{"compound": "SiC", "space_group": "P63mc", "system": "Al_i at the C-terminated core of the 90° Shockley partial of a basal-plane dislocation, 4H polytype, Burgers vector 1/3⟨1-100⟩, line along ⟨11-20⟩, glide plane (0001), core structure: glide set, with the double-period reconstruction, one defect per 12.3 Å of line", "method": "DFT (r2SCAN)", "distance from Al to its nearest atom (at the core, charge +1) [Å]": 1.84, "Löwdin charge of Al (at the core, charge +1) [e]": 0.91, "distance of its best site from the core's centre (charge +1) [Å]": 1.8, "excess Voronoi volume of its best site in the clean core (charge +1) [%]": 1.5}